We ran r2SCAN+rVV10 on bare Pt(111) following oxygen adsorption, 22.5 × 10¹⁴ cm⁻² O added (0.80 nm² cell) (remark: a rebuilt layer, which a real surface needn't reach; from a provisional projection; r2SCAN+rVV10's magnetism here may be an artefact) and found that its mean O-Pt ICOHP (added O bonded to 3 Pt) is -3.18 eV and its mean O-Pt bond order ICOBI (added O bonded to 3 Pt) is 0.45.